Computed values

La3Pt2NiSn3, slab cut parallel to the (10-10) plane, thickness t ≈ 13 Å (ordered-cell indices) by HISS -> density of states within about 0.2 eV of the Fermi energy 0.378 states/eV per atom
Y4InSnC2 (P-6m2), Ge at the In position (Ge_In), 1-in-4 replacement by DFT-r2SCAN (remark: doubtful) -> ΔE_sub -0.34 eV
Pu3Ga (Pm-3m), (111) surface, 10.3 Å film by DFT-PBEsol (remark: not the ground state) -> WF 3.25 eV
CaZnO2 (Pnma), neutral Ca vacancy (V_Ca), 32-atom host supercell by DFT-HSE06 (remark: doubtful: the moment doesn't fit the electron count, so bands are partly filled on this k-mesh) -> computed width of the largest electronic gap close to E_F 3.197 eV, computed HOMO-LUMO energy gap ΔE_HL 0.000 eV, total spin moment m_s of the cell 1 μB, max. atomic spin moment m_s 0.274 μB
Rb2NiBr4Cl2 (I4/mmm) by DFT-r2SCAN -> computed HOMO-LUMO energy gap ΔE_HL 0.093 eV
Ti3Ta2Nb2Ru7 (Pm), neutral Ti vacancy (V_Ti) (site 3 of 3), relative to the pure elements, supercell of 28 atoms by DFT-r2SCAN -> formation enthalpy 3.23 eV
kyanite (Al2SiO5) (P-1), Li substituting for Si (site 2 of 2), 1 in 8 by DFT-HSE06 -> computed width of the largest electronic gap close to E_F 4.696 eV, computed HOMO-LUMO energy gap ΔE_HL 1.669 eV, total spin moment m_s of the cell 3 μB, max. atomic spin moment m_s 0.777 μB; vs observed: undoped Al2SiO5 (kyanite, P-1): band gap 9.4 eV (300 K, normal-incidence specular reflectance)
(001)-oriented Y2Ta2C3 surface (C2/m), 16.3-Å-thick slab by r2SCAN+D3(BJ) (remark: doubtful: it includes the strain energy of another functional's geometry) -> surface formation energy 2.16 J m-2